DFT results

| Formula | Symmetry | Case | Theory | Remark | Result |
|---|---|---|---|---|---|
| bilayer of a-HfO2 on top of a-InGaZn4O7 | - | Ga atom (bonded to 3 O at 1.86 to 1.89 Å and 1 N at 1.93 Å; bonded to the added N; 0.4 Å into the amorphous InGaZn4O7 from the interface) at an O vacancy with added N (charge +1; 0.2 Å into the amorphous HfO2 from the interface) in a stack | r²SCAN ΔSCF on HSE06 geometries | atoms' shifts narrowly missed their lab check; one small model of the interface | Ga 2p CLS vs. mean BE inside defect-free a-InGaZn4O7 -0.23 eV |
| Al3Ti | I4/mmm, no. 139 | freestanding nanowire (growth direction [110], diameter 0.94 nm), D022 structure, 24 atoms per repeat, as Al18Ti6, 300 K, current along the wire | PBEsol on rescaled r²SCAN geometries | not checked against measurements | ballistic conductance at -0.2 eV relative to the Fermi level 3.98 G₀; ballistic conductance at -0.1 eV relative to the Fermi level 3.82 G₀; ballistic conductance at +0.1 eV relative to the Fermi level 3.03 G₀; ballistic conductance at +0.2 eV relative to the Fermi level 3.64 G₀ |
| bare Mo(110) | - | band of the antisymmetric deformation of CH3 bonded to three Mo (mixed with the umbrella of CH3 bonded to three Mo; the lower in wavenumber of 2 such; one mode per cell) at the reacting site after the step OMe* → O* + CH3* (earlier: OMe is adsorbed alone), 1.1 nm² cell | r²SCAN+rVV10 | the product may have lower forms | contribution of the assigned motion to the band 79 % |
| aqueous cleavage of the Hf-O bond of Hf(OH)3-OZr(OH)3 (a cluster model of doped or mixed HfO2) by acid hydrolysis with H3O⁺ | - | 3 further explicit waters, etchant at 1 mol/L, hydrolysis | ωB97M-V/SMD//B3LYP-D4 | this method missed its lab check; includes the metal's uptake of water; the metal may hold too few waters; forms with a further bridge, which can be much lower, were left out | reactant complex (RC) electronic energy relative to infinitely separated reactants -197.8 kJ/mol; ZPE-uncorrected electronic energy of the Hf–O scission saddle point relative to the separated-reactant limit -137.5 kJ/mol |
| aniline adsorbed on a free monolayer of MoSe2 | - | coverage 0.66 per nm², intact | r²SCAN+rVV10 | - | substrate deformation energy E_def,sub 0.00 eV; adsorbate deformation energy 0.00 eV; E_int between the deformed adsorbate and surface -0.63 eV; nonlocal dispersion contribution to the adsorption energy -0.40 eV |
| AlN(10-10), with one NH2 on each top Al and one H on each top N | - | reaction NH2* + H2O2 → OOH* + NH3 (surface group's replacement), 0.93 nm² cell | transition-state theory on rev-vdW-DF2//r²SCAN+rVV10 | not checked against measurements; other bonds change too | base-10 logarithm of the forward reaction rate constant (s⁻¹) from the adsorbed complex at 300 °C 5.3; base-10 logarithm of the forward reaction rate constant (s⁻¹) from the adsorbed complex at 400 °C 6.2 |
| polar o-HfO2 co-doped on the cation sublattice with Y (6.25%) and Ta (6.25%) | - | (001) film at -2% biaxial strain, one quasi-random Hf28Y2Ta2O64 cell, lowest unconstrained path found for polarization reversal in 32 formula units | HSE06 on r²SCAN+rVV10 geometries | - | calculated bandgap energy (at the transition state) 5.41 eV |
| diamond cubic Si | Fd-3m, no. 227 | complex of a silver substitutional and hydrogen in an interstitial position (Ag_Si–H_i), charge 0, spin 1, about C3v symmetry, nucleus: Si with 4 Si at 2.34 to 2.36 Å, 5.81 Å from the atom with the most spin, mean of 3 alike | PBEsol on HSE06 geometries | not fully relaxed | Voronoi atomic spin population ρ 0.011 electrons |
| a free-standing (001) film of 6 cation layers cut from antipolar orthorhombic (Pbca) HfO2 | - | indexed on a 10.0 × 5.2 × 5.0 Å cell, bare, doped with 1 Al for Hf and 1 interstitial H per 52 Å² cell, dopants in the outermost cation layer | one-shot HSE06 on r²SCAN+rVV10 orbitals and geometries | not checked against measurements | dopant solution energy (sources: corundum and H2O, sink: monoclinic HfO2) -0.923 eV per Al |
| bare wurtzite ZnO(10-10) | - | C atom (in C2H6Ga; bonded to 3 H and Ga; one of 2 alike) of the adsorbed product of the step GaMe3 → GaMe2* + Me*, coverage 0.75 per nm² | r²SCAN ΔSCF on r²SCAN+rVV10 geometries | not checked against measurements; the product may have lower forms | ΔBE(C 1s) vs. C bonded to 3 H and Ga in GaMe3(g) -0.67 eV; initial-state C 1s core-level binding-energy shift (reference: C bonded to 3 H and Ga in gaseous GaMe3) 0.68 eV; ΔE_FS(C 1s) vs. C(3 H, Ga) in GaMe3(g) -1.35 eV |
| monoclinic HfO2 | - | complex of aluminum on the hafnium site and lithium in an interstitial position (Al_Hf–Li_i), charge +1, spin 1/2, about C1 symmetry, nucleus: O with 3 Hf at 2.09 to 2.17 Å and 1 O at 2.17 Å, 2.17 Å from the atom with the most spin | DD-PBE0 on HSE06 geometries | - | isotropic part of the ¹⁷O hyperfine tensor -68.6 MHz; uniaxial hyperfine constant b of the oxygen-17 nucleus (A∥ = a + 2b) -73.0 MHz; oxygen-17 quadrupole coupling constant (QCC) -6.27 MHz; Voronoi atomic spin population ρ 0.441 electrons |
| O diffusion into the Ru(10-11) surface | - | 1.5 O atoms/nm², from its most stable site up to 2.15 Å deep to that 2.15 to 4.3 Å deep | r²SCAN+rVV10 on rescaled rev-vdW-DF2 geometries | the same calculation in rev-vdW-DF2 missed its lab check | overall activation barrier E_a (not ZPE-corrected) 2.38 eV |